At the HSE06 ΔSCF on r2SCAN+rVV10 geometries level, an O atom (in C8H11O2Si; bonded to C and Si; accepting an H bond from O; one of 2 alike) of the adsorbed product of the step O-H* + SiPh(OMe)3 → O-SiPh(OMe)2* + MeOH on hydroxylated α-cristobalite SiO2(101) (single silanols, 4.9 OH/nm²) (coverage 0.61 × 10¹⁴ cm⁻²) (remark: its lab check passed, but had no case like this; the product may have lower forms) shows an O 1s core-level binding energy (CLBE, from the surface's pre-adsorption vacuum level, aligned to one measured peak) of 538.25 eV and a ΔEB(O 1s) relative to the substrate line of 0.30 eV.